We ran a calculation of the electrons' pair interaction (RPA screening on LDA's bands) on PdY3 [#62] and found that its Coulomb parameter μ is 0.43.